DD-PBE0 on HSE06 geometries run on monoclinic hafnium oxide, nearest-neighbor Ba_{Hf}–S_{O} pair, charge +1, spin 1/2, on the O site with 3 Hf at a mean 2.08 Å, about C1 symmetry, nucleus: S with 2 O at 1.66 to 2.02 Å, 3 Hf at 2.48 to 3.21 Å and 1 Ba at 2.84 Å, part of the defect and with the most spin (remark: this charge is never the stable one; the isotropic part lacks core polarization) finished: ³³S Fermi contact hyperfine coupling = 202 MHz, anisotropic ³³S hyperfine parameter b (A∥ = a + 2b) = 52.9 MHz